Calculated properties

crystal	method	mean electron effective mass [electron masses]
Ruddlesden-Popper Rb2CdCl4	r²SCAN+rVV10	0.51